How well do first-principles methods describe Al2O3 (P63/mmc)?

Density. Calculations give 3.722 g/cm³ with PBEsol, 3.764 g/cm³ with HSE06 and 3.751 g/cm³ with r²SCAN. Measurements give 3.35 g/cm³ (χ).

Lattice constant a. Calculations give 3.005 Å with HSE06, 3.021 Å with PBEsol and 3.007 Å with r²SCAN. In the lab it is 5.63 Å (χ).